Simulation summary

[ωB97X-D3(BJ)] gaseous ZrF(OH)2, name: fluorodihydroxozirconium: net atomic charge of zirconium in the Hirshfeld scheme = 0.73 e, net atomic charge of fluorine in the Hirshfeld scheme = -0.30 e, net Hirshfeld charge per coordinated OH group = -0.21 e, unpaired spin population on zirconium from Hirshfeld analysis = 0.96, unpaired spin population on fluorine from Hirshfeld analysis = 0.01, Hirshfeld spin population ρ_s of each hydroxo group = 0.01
[ωB97X-D3(BJ)] gaseous ZrCl3(NC4H8)⁻, doublet, anion of: trichloro(pyrrolidino)zirconium: net atomic charge of zirconium in the Hirshfeld scheme = 0.38 e, min. signed Hirshfeld charge on one Cl atom = -0.36 e, maximum Hirshfeld partial charge among the Cl atoms = -0.35 e, Hirshfeld charge on the pyrrolidino ligand = -0.30 e, unpaired spin population on zirconium from Hirshfeld analysis = 0.82, Hirshfeld spin density on each chlorine atom = 0.04